Computed values

Mg3Cd5S6Se2 in Cm, neutral Mg vacancy (V_{Mg}) (next to 3 S and 1 Se), 32 atoms per supercell by HSE06 (remark: doubtful: the run may have ended in a false, metastable or unconverged electronic or spin state) => computed energy separation between the highest filled and lowest empty states 0.000 eV
Sn3Ge2 in Cm by HSE06 => density of states within about 0.4 eV of the Fermi energy 0.047 states/eV per atom
PtCuTe4 in P2/m, neutral Te vacancy (next to 1 Cu and 2 Pt), 48-atom cell, from the pure elements by PET-MAD-S 1.6 (machine-learned potential) => ΔE_f 1.1 eV
Mn4FePt3 in Pmmm by PBEsol => density of states within about 0.4 eV of the Fermi energy 0.846 states/eV per atom, spin polarization P close to the Fermi level 30.04 %, largest atomic spin magnetic moment 3.606 μB
Ta2VRu5 in Pbam, (100) facet, slab thickness = 5.3 Å by BEEF-vdW => computed band gap 0.0 eV
K2GeF6 in Fm-3m, (110) surface, 11.6 Å film by LDA => E_vac − E_VBM 8.6 eV
TiPd6Bi in P4/mmm, neutral Pd vacancy (V_{Pd}) (next to 2 Bi, 8 Pd and 2 Ti), 32 atoms per supercell by HSE06 => density of states within about 0.4 eV of the Fermi energy 0.405 states/eV per atom
Y2RuNi in P4/mmm, Hf on the Y site (Hf_{Y}), 1 in every 16 substituted by AM05 (remark: doubtful: it includes the strain energy of another functional's geometry) => energy of substitution -0.6 eV